Crystal	Symmetry	Case	Method	Remark	Result
LaAuSe2(001) surface	Pbcm, no. 57	top layer half a plane of AuSe, then LaSe, from the bulk band edges	HSE06	-	electron affinity (EA) 4.25 eV
V2O3(OH)2(20-1) surface	C2/m, no. 12	top layer half a plane of O, then H, from the bulk band edges	r2SCAN+U+rVV10	-	VBM depth below vacuum 6.69 eV
AgCuIn2Te2Se2(110) surface	C2, no. 5	top layer Cu, then Se, from the bulk band edges	r2SCAN+rVV10	-	VBM depth below vacuum 5.21 eV
TaS2	P-3m1	-	r2SCAN+rVV10	-	energy per unit area required to peel a layer from the bulk 22.9 meV Å⁻²; layer exfoliation energy (ΔE_exf) 75 meV/atom; single-layer electronic density of states at the Fermi energy 0.48 per eV per atom; monolayer work function 5.16 eV; monolayer thickness t (top to bottom atomic plane) 3.04 Å
BaSi(PO4)2	C2/m, no. 12	substitutional Al on the Si site	r2SCAN with HSE06 band edges	further charges may be stable	N_unpaired (q = 0) 1; N_unpaired (q = -1) 0.00
LaRh2Si2N(001) surface	I4/mmm, no. 139	top layer Si, then 2 Rh	r2SCAN	-	work function φ 4.82 eV
Bi3FeO6(010) surface	Cmc2_1, no. 36	top layer 2 O, then O, from the bulk band edges	HSE06	-	electron affinity (EA) 3.44 eV
Ti9O17	P-1	neutral O vacancy, site 2i at 0.13 0.29 0.04, O-rich	r2SCAN+U	-	energy of formation 5.26 eV
ZnSn0.25Si0.75As2	I-42d	random alloy	r2SCAN+rVV10	-	average tin–arsenic nearest-neighbour (NN) separation 2.58 Å; average silicon–arsenic nearest-neighbour (NN) separation 2.37 Å
Sr3ZnPdO6	R-3c	Zn on Pd's site, in the growth that favours it most	r2SCAN with HSE06 band edges	further charges may be stable	energy of defect formation with the Fermi level at the gap centre 1.41 eV
ZnSnAsP	I212121	Sb on Sn's site	HSE06	-	transition level ε(+1/0) measured from the VBM 1.14 eV; transition level ε(+1/0) measured down from the CBM 0.00 eV
Cu2Sc2O5	Pna2_1, no. 33	copper–scandium anti-site defect pair, charge: 0	r2SCAN	-	site-exchange energy for two neighboring atoms 1.27 eV
Ba2InO3F	P4/nmm, no. 129	interstitial H atom, at the allowed chemical potentials that minimize its formation energy	r2SCAN with HSE06 band edges	further charges may be stable	energy of defect formation with the Fermi level at the gap centre 1.05 eV
Ti6O	P-31c, no. 163	dilute substitutional N on the O site	r2SCAN	-	ΔH_soln (at solute saturation) 0.03 eV; volume difference relative to the pure host 1.0 Å³ per solute atom
podlesnoite (BaCa2(CO3)2F2)	-	substitutional Nd on the Ca site, at the allowed chemical potentials that minimize its formation energy	r2SCAN with HSE06 band edges	-	energy of defect formation with the Fermi level at the gap centre 0.36 eV
Er2RhSi3	P6_3/mmc, no. 194	neutral missing Rh atom, rhodium-rich environment	r2SCAN	-	energy of formation 2.83 eV
B6As	R-3m	Se on As's site, in the growth that favours it most	r2SCAN with HSE06 band edges	further charges may be stable	energy of defect formation with the Fermi level at the gap centre 0.23 eV
MgSiTeO6(10-10) surface	P-31c, no. 163	top layer SiO2 (out of SiTeO2), then 2 O, Te (out of SiTeO2) and 2 O, from the bulk band edges	r2SCAN	-	electron affinity (EA) 2.53 eV
Ti3TaN4	Pm-3m, no. 221	isolated Al impurity	r2SCAN	it replaces Ta	ΔH_soln (at solute saturation) 0.51 eV; volume difference relative to the pure host -4.9 Å³ per solute atom
Pd5SnP(001) surface	P4/mmm, no. 123	top layer PdSn, then 2 Pd	r2SCAN	-	work function φ 4.42 eV
4H-SiC	P63mc	S on C's site next to Ti on Si's site	r2SCAN	-	binding energy E_b for S(C)^{+2} + Ti(Si)^{0} -> (S(C)–Ti(Si))^{+2} (positive if bound) 0.82 eV; binding energy E_b for S(C)^{+1} + Ti(Si)^{0} -> (S(C)–Ti(Si))^{+1} (positive if bound) 1.31 eV; binding energy E_b for S(C)^{0} + Ti(Si)^{0} -> (S(C)–Ti(Si))^{0} (positive if bound) 1.42 eV
MnOF2(100) surface	P2_1/c, no. 14	top layer half a plane of O, then half a plane of O and F, from the bulk band edges	r2SCAN	-	VBM depth below vacuum 6.24 eV
rutile SnO2	-	substitutional Li on the Sn site	DD-RSH-CAM	further charges may be stable	luminescence band width at 300 K for capture of a hole by the defect with charge -2 0.71 eV
CoNb4S8	P63/mmc	(10-10) surface, ending in 2 Nb over 4 S	r2SCAN	-	surface formation energy 1.27 J m⁻²